compound & symmetry & system & expt. & method & remark & result \\
\hline
BBB adsorbate on γ-phase TiAl(110) with Al termination & - & - & - & rev-vdW-DF2 & this method missed its lab check & ΔE$_{form}$ (ref. BH$_{3}$(g) and H$_{2}$(g)) -2.94 eV \\
Si (elemental silicon) & - & $\mathrm{Ru_{i}}$ defect & Si (Fd-3m): defect level above the valence band = 0.26 eV (single crystal, for Ru, donor, interstitial, DLTS), defect level above the valence band = 0.26 eV (for Ru, donor, probably interstitial, activation energy) & DFT-HSE06 & a lower state may be missing; less sure for a partly filled d or f shell; this method missed its lab check & (0/+1) defect level above the top of the valence band 0.13 eV; (0/+1) defect level below the bottom of the conduction band 1.01 eV \\
gaseous ClF3 & - & name: chlorine trifluoride & - & ωB97X-D3(BJ) & - & harmonic vibrational frequency of mode 1 of 6 (ascending order) 338 cm-1; harmonic vibrational frequency of mode 2 of 6 (ascending order) 347 cm-1; harmonic vibrational frequency of mode 3 of 6 (ascending order) 454 cm-1; harmonic vibrational frequency of mode 4 of 6 (ascending order) 566 cm-1; harmonic vibrational frequency of mode 5 of 6 (ascending order) 727 cm-1; harmonic vibrational frequency of mode 6 of 6 (ascending order) 806 cm-1 \\
gas-phase reaction Mg(NEt2)2 + NH3 → Mg(NH2)(NEt2) + HNEt2 & - & - & - & PBE0-D3(BJ) & - & imaginary frequency of the transition state (absolute value) 1260 cm-1; TS N-H bond distance (cleaving bond) 1.281 angstrom; TS Mg-N bond distance (cleaving bond) 2.071 angstrom; d$_{TS}$(N-H), forming bond 1.355 angstrom; d$_{TS}$(Mg-N), forming bond 2.067 angstrom \\
detachment of CH$_{3}$CH from surface-bound Ru(CH$_{3}$CH), with both CH$_{3}$CH and Ru staying adsorbed, on Ru(0001) & - & - & - & RPBE//rev-vdW-DF2 & - & forward activation barrier from the adsorbed reactant 0.42 eV \\
the gas-phase dissociation IrBr(CO)2 → Ir(CO)2 + Br & - & - & - & ωB97M-V//ωB97X-D3(BJ) & not checked against measurements; includes a large, rough spin-orbit shift & bond strength (BDE, 0 K) 3.17 eV \\
dissociative electron capture by gaseous GeF$_{4}$(PH$_{3}$) to form the GeF$_{4}$⁻ anion and neutral PH$_{3}$ & - & - & - & ωB97M-V//ωB97X-D3(BJ) & not checked against measurements & 0 K thermochemical limit for the reaction -1.43 eV \\
low-density a-InGaZnO$_{4}$ (ρ = 5.24 g/cm³) & - & Ga atom (bonded to 4 O; 3.35 Å from the defect) at an O vacancy holding two H (charge +2; as one H on metal and a hydroxyl; the missing O was bonded to 2 In and 2 Zn; nearest metals Zn at 1.9 Å, Zn at 2.0 Å, In at 2.3 Å, In at 2.7 Å and Ga at 3.5 Å) & - & DFT-r2SCAN & not checked against measurements; a learned potential made the glass; without the cell's charged background, about 0.2 eV higher per unit of positive charge; with the core hole its sign may differ & Ga 1s binding energy shift in the initial-state approximation, relative to the Ga mean in the pristine film 0.02 eV; initial-state Ga 1s core-level binding energy shift relative to the same atom in the defect-free structure 0.05 eV \\
RuAl & Pm-3m & free-standing 0.63 nm thick (110) film, 3 atomic layers, 300 K, current along [001] & - & DFT-r2SCAN & not checked against measurements & ballistic Landauer conductance per unit width at μ − E$_{F}$ = -0.2 eV 8.88 G₀/nm; ballistic Landauer conductance per unit width at μ − E$_{F}$ = -0.1 eV 8.09 G₀/nm; ballistic Landauer conductance per unit width at μ − E$_{F}$ = +0.1 eV 8.94 G₀/nm; ballistic Landauer conductance per unit width at μ − E$_{F}$ = +0.2 eV 7.39 G₀/nm \\
amorphous In-Zn-O with In:Zn = 1:1 & - & O atom (bonded to 3 In and 1 Zn at 1.95 to 2.31 Å), quenched sample no. 3, free of defects & - & HSE06 on r²SCAN geometries & such values missed their lab check; a learned potential made the glass & NQCC C_Q for ¹⁷O 2.01 MHz \\
gas-phase reaction SnCl4(NH2Me) → SnCl4 + MeNH2 & - & - & - & PBE0-D3(BJ) & - & Sn-L bond length in the reactant (L = leaving ligand, bound through N) 2.327 angstrom; total bond order to the leaving ligand (Wiberg-Mayer analysis) 0.36; relaxed force constant of the breaking bond 79 N/m; Σq_Bader over the atoms of the leaving ligand, reactant state 0.15 e; electronic dissociation energy to frozen fragments 136 kJ/mol \\
amorphous SiO$_{2}$ surface bearing 4.1 OH groups per nm² & - & reaction O-H* + WCl5 → O-WCl4* + HCl at a full inhibitor layer of (dimethylamino)trimethylsilane (bound by SiMe3(NMe2) + H* → SiC3H9* + C2H7N; 2.8 per nm²), less one molecule per cell,, 1.45 nm² supercell & - & optB88-vdW//r²SCAN+rVV10 & not checked against measurements; one patch of a glass that a learned potential made; the slab has a lower form & E(adsorbed products) − E(separated reactants) -0.57 eV; reaction energy from the separated reactants to the separated products 0.00 eV \\
product adduct in the gas-phase ligand-exchange reaction of Al(CH$_{3}$)$_{2}$Cl with Al(C$_{2}$H$_{5}$)$_{3}$ to give Al(C$_{2}$H$_{5}$)(CH$_{3}$)$_{2}$ and Al(C$_{2}$H$_{5}$)$_{2}$Cl & - & spin singlet & - & ωB97X-D3(BJ) & - & Al–Cl distance (bond broken in the reaction) 2.29 angstrom; Al–Cl Mayer BO (bond cleaved in the reaction) 0.61; Al–C distance (bond broken in the reaction) 3.81 angstrom; Al–C Mayer BO (bond cleaved in the reaction) 0.00; Al–C separation for the bond created by the reaction 1.95 angstrom; Mayer bond order for the aluminum–carbon bond established in the course of the reaction 1.08 \\
the gas-phase ion-pair formation e⁻ + AlH2(nBu) → AlH2⁻ + nBu⁺ (rearranged) + e⁻ & - & - & - & PBE0-D3(BJ)//ωB97X-D3(BJ) & not checked against measurements & 0 K thermochemical limit for the reaction 9.22 eV \\
gas-phase reaction [Ga(NH2)3]2 → 2 Ga(NH2)3 & - & - & - & r²SCAN-D4//PBE0-D3(BJ) & not checked against measurements & reaction enthalpy for dissociation at 298 K 163.3 kJ/mol \\
reaction of HCl with Si(OSiH$_{3}$)F$_{2}$–OSiH$_{3}$ (model compound for SiO$_{2}$) that cleaves the Si–O linkage in aqueous solution & - & associative reaction path, 1 M etchant as a preformed complex, 3 added explicit waters & - & LC-ωPBE-D3(BJ)/SMD//B3LYP-D4 & this method missed its lab check & Gibbs energy of activation at 25 °C taken as the largest increase from the reactants or any preceding minimum 93.5 kJ/mol; per-bond log10 TST rate (rate in s⁻¹) for 1 M preassociated etchant at T = 25 °C -3.6 \\
zinc-blende GeSi & F-43m & vanadium (V, which isn't a vacancy) on Ge's site & - & DFT-r2SCAN & - & nearest-neighbour V–Si distance, charge state -1 2.41 angstrom; V displacement from the ideal lattice site, charge state -1 0.11 angstrom \\
beta-trisilicon tetranitride & P6$_{3}$/m, #176 & $\mathrm{B_{Si}}$ defect & - & DD-RSH-CAM & the carriers may be the host's own; a charge may not be stable; this method missed its lab check & (0/+1) defect level above the top of the valence band 0.46 eV; (0/+1) defect level below the bottom of the conduction band 6.42 eV \\
the gas-phase dissociative ionization e⁻ + GeClBr2 → GeClBr + Br⁺ + 2 e⁻ & - & - & - & CCSD(T)//ωB97X-D3(BJ) & not checked against measurements & 0 K thermochemical limit for the reaction 13.05 eV \\
two-dimensional α-type In$_{2}$Se$_{3}$ monolayer & - & subjected to +4% biaxial strain, after structural optimization of a polar input geometry, tetracoordinate metal beneath hexacoordinate metal & - & HSE06 on r²SCAN+rVV10 geometries & not checked against measurements & theoretical bandgap energy 1.34 eV \\
gaseous GeF(dmamp) & - & name: (1-dimethylamino-2-methyl-2-propoxo)fluorogermanium & - & ωB97M-V//ωB97X-D3(BJ) & - & E(cation//cation) − E(cation//neutral) -0.67 eV \\
NH$_{2}$/H-terminated AlN(10$\bar{1}$0), with one NH$_{2}$ per surface Al and one H per surface N & - & reaction N-AlMe(OiPr)* + H → N-Al(OiPr)* + CH4 (ligand's removal by a hydrogen atom; following N-H* + AlMe2(OiPr) → N-AlMe(OiPr)* + CH4; the grafted Al is bonded to one N and one NH2 of the surface), 0.93 nm² surface cell & - & rev-vdW-DF2//r²SCAN+rVV10 & not checked against measurements & E$_{ads}$ of the unreacted molecule (negative = bound) -0.33 eV; reaction energy from separated reactants to separated products -1.40 eV; ΔE$_{rxn}$ from the separated reactants to the adsorbed products, prior to desorption -1.56 eV; E$_{des}$ of the gaseous product 0.16 eV \\
Si-N bond-breaking reaction in wet etching of silicon nitride by aqueous H$_{3}$PO$_{4}$ plus H$_{3}$O⁺ (cluster model Si(OH)$_{3}$-NHSiH$_{3}$) & - & associative reaction path, 1 M etchant as a preformed complex, 3 added explicit waters & - & ωB97M-V/SMD//B3LYP-D4 & this method missed its lab check; ωB97M-V's Si-N barriers are far below those from measured etch rates & Gibbs energy of activation at 25 °C taken as the largest increase from the reactants or any preceding minimum 32.1 kJ/mol; per-bond log10 TST rate (rate in s⁻¹) for 1 M preassociated etchant at T = 25 °C 7.2 \\
zinc blende GaN co-doped with 33.3% Zn and 16.7% Ta on the cation sites & - & σ = 0, single SQS configuration, Ga$_{24}$Zn$_{16}$Ta$_{8}$N$_{48}$ & - & r²SCAN+rVV10 & the same calculation in HSE06 missed its lab check & theoretical bandgap energy (counting any defect levels) 1.01 eV \\
the reaction AlH2(iPr-amd)* → AlH(iPr-amd)* + H* on Al/Ni-terminated NiAl(110) & - & iPr-amd: N,N'-diisopropylacetamidinate & - & RPBE//rev-vdW-DF2 & - & forward activation barrier from the adsorbed reactant 0.08 eV; transition-state energy relative to the gas-phase reactant -1.03 eV \\
substitutional N on the O site in amorphous Ga-Zn-O (Ga:Zn = 5:1) & - & O site, originally CN = 3 with r(O–Ga) = 1.84, 1.92, 1.96 Å & - & DD-PBE0 & a learned potential made the glass; not checked against measurements, and a related check on crystals missed; one site in one model & (−1/+1) defect level below the bottom of the conduction band 2.17 eV; (−1/+1) defect level above the top of the valence band 2.78 eV \\
one Mn atom on free-standing pristine monolayer 1T-HfS2 & - & where it lands, in a periodic sheet of 48 atoms & - & r²SCAN+rVV10 & - & HOMO energy relative to the vacuum level on the atom's side -5.09 eV; absolute LUMO level on the vacuum scale, atom side -4.83 eV \\
gas-phase reaction Ru(chd)(CO)2 + Si(OH)2(OSiH3)2 → RuH(OSi(OH)(OSiH3)2)(chd)(CO)2 & - & second reactant: a molecular model of a geminal silanol; surface modeled: silica; chd: 1,3-cyclohexadiene & - & transition-state theory with Eckart tunneling on ωB97M-V//ωB97X-D3(BJ) & not checked against measurements & log10 P$_{rxn}$ (per collision, T = 100 °C, high-pressure limit) -15.6; log10 P$_{rxn}$ (per collision, T = 200 °C, high-pressure limit) -14.0; log10 P$_{rxn}$ (per collision, T = 300 °C, high-pressure limit) -13.0; log10 P$_{rxn}$ (per collision, T = 400 °C, high-pressure limit) -12.2 \\
amorphous In-Ga-O with In:Ga = 3:1 & - & O atom (neighbours In at 2.00 Å (which has 5 O), In at 2.07 Å (5 O), In at 2.10 Å (6 O)), quenched sample no. 2, free of defects & - & HSE06 ΔSCF on r²SCAN geometries & not checked against measurements; a learned potential made the glass & XPS chemical shift ΔE$_{b}$ of the O 1s level relative to its mean in the defect-free film -0.19 eV \\
alpha-quartz germanium(IV) oxide & - & $\mathrm{C_{i}}$ defect, Δμ$_{i}$ = 0 for all elements, relative to the elemental phases & - & DFT-HSE06 & a lower state may be missing; not checked against measurements & E$_{form}$ (E$_{F}$ at midgap) 3.34 eV; thermodynamically stable charge state at E$_{F}$ = E$_{VBM}$ + E$_{g}$/2 0.00 e; defect formation energy at the valence band maximum (q = +2) -2.37 eV; defect formation energy at the valence band maximum (q = 0) 3.34 eV \\
gas-phase reaction C6H5NH2 + SiF(OSiH3)3 → HF + Si(OSiH3)3(NHC6H5) & - & second reactant: a molecular model of a fluoride; surface modeled: silica & - & ωB97X-D3(BJ) & - & H–F internuclear separation for the new bond in the first-listed product 0.93 angstrom; H-F Mayer BO (bond formed, product 1) 0.97; Si-N bond length in the second product (bond formed by the reaction) 1.71 angstrom; Mayer bond order (MBO) of the newly formed Si–N bond in the second product 1.18; q(Si) (Hirshfeld, reaction site, second product) 0.59 e \\
uncovered Mo(110) vs. NH$_{2}$/NH-terminated amorphous Si$_{3}$N$_{4}$ (4.3 and 4.3 per nm² respectively) & - & initial uptake of tetrakis(dimethylamido)molybdenum after the inhibitor acetylacetone (enol) (100 Pa; a layer with a one-molecule gap in each cell wherever it stays), precursor partial pressure 10 Pa & - & transition-state theory on optB88-vdW//r²SCAN+rVV10 (no better than guessing on published processes) & r2SCAN+rVV10 missed its lab check on sticking probabilities; first steps on ideal surfaces, not a film's selectivity; one patch of a glass that a learned potential made; the reference surface relaxed to a lower form; the slab has a lower form; this approach missed its lab check on selectivity; uptake on Mo(110) may be too high & log10 of the uptake selectivity for Mo(110) over Si$_{3}$N$_{4}$ (ratio of rates) at 150 °C 28.2; log10 of the uptake selectivity for Mo(110) over Si$_{3}$N$_{4}$ (ratio of rates) at 250 °C 22.3; log10 of the uptake selectivity for Mo(110) over Si$_{3}$N$_{4}$ (ratio of rates) at 350 °C 18.3 \\